With PBEsol, we obtain for Al5P2As2N (R3m) a formation energy of -0.46 eV/atom.
With optPBE-vdW, we obtain for BaPdBi2 (Cmcm) a formation energy of -0.67 eV/atom.
Calculations on HfCu₃S₄ (P4̄3m) with r2SCAN-L yield a formation energy of -0.70 eV/atom.
Calculations on TlSbS3 (Cmc21) with vdW-DF3-opt2 yield a formation energy of -0.26 eV/atom.
With SCAN+rVV10, we obtain for TiAuZn2 (Fm-3m) a formation energy of -0.32 eV/atom.
With HSE06, we obtain for Mg₃Sc₄Ru (P4/mmm) a formation energy of -0.29 eV/atom.
Calculations on NbAu₂ (Cmcm) with HSE06 (remark: doubtful: it includes the strain energy of another functional's geometry) yield a formation energy of -0.09 eV/atom.
With PBEsol, we obtain for Mg3ZnO4 (P4/mmm) a formation energy of -2.47 eV/atom.
Calculations on LaAgNiZn (R3m) with LDA yield a formation energy of -0.25 eV/atom.
With vdW-DF, we obtain for Al₄NPAs₂ (Amm2) (remark: doubtful: it includes the strain energy of another functional's geometry) a formation energy of -0.63 eV/atom.
With LDA, we obtain for InGa₂TeSSe (Cm) (remark: doubtful: it includes the strain energy of another functional's geometry) a formation energy of -0.45 eV/atom.
With MS2, we obtain for TaHfWMo (F4̄3m) a formation energy of 0.00 eV/atom.
Calculations on NaS₂F₂ (C2/m) with WC yield a formation energy of -1.29 eV/atom.
With rVV10, we obtain for Sn₃S₅Te (P31m) a formation energy of -0.41 eV/atom.
With PBEsol, we obtain for Na₃AlP₂ (Ibam) a formation energy of -0.51 eV/atom.
Calculations on Pr2Sn2O5S2 (I4/mmm) with r2SCAN yield a formation energy of -2.34 eV/atom.
Calculations on Ca₈N₄Se (F4̄3m) with PBEsol yield a formation energy of -0.97 eV/atom.
Calculations on CsAgSnCl6 (P312) with r2SCAN yield a formation energy of -1.33 eV/atom.
Calculations on CsYCdCl₆ (P312) with r2SCAN yield a formation energy of -2.18 eV/atom.
With PBEsol, we obtain for Cd₂Zn₃SSe₄ (R3m) a formation energy of -0.63 eV/atom.
With N12, we obtain for Ba₃Mg₃Sb₂AsH₃ (R3) (remark: doubtful: it includes the strain energy of another functional's geometry) a formation energy of -0.59 eV/atom.
With PBEsol, we obtain for MoNi₂Ru (P4/mmm) a formation energy of 0.09 eV/atom.
Calculations on CaAg2Se2 (P-3m1) with PET-MAD-S 1.6 (machine-learned potential) yield a formation energy of -1.00 eV/atom.
Calculations on HfMoP (P-62m) with WC yield a formation energy of -1.04 eV/atom.